First-principles data

Compound; Symmetry; Functional; Volume [Å^3/atom]
strontium gold zinc arsenide (Sr2Au2ZnAs); No. 51; r2SCAN; 24.6